DFT results

[DFT-HSE06] As2S3 [P21]: calculated direct band gap = 2.56 eV, calculated SOC-corrected band gap = 2.55 eV [lab value: As2S3 (amorphous): optical gap = 2.32 eV (Tauc plot); As2S3 (phase not stated): smallest direct gap = 2.9 eV (single crystal, 10 K, strong direct-transition edge, optical absorption)]
[DFT-r2SCAN] KTlRe2O8 [P21]: net magnetization = 0.00 μB/atom
[DFT-r2SCAN] Ni4VO4(PO4)F2 [P21/c]: maximum local moment m_max = 1.66 μ_B, saturation magnetic polarisation Js = 0.00 T, lowest energy among non-FM spin configurations, referenced to FM = -10 meV per magnetic atom
[DFT-r2SCAN] chalcopyrite CuBSe2: K0 = 98 GPa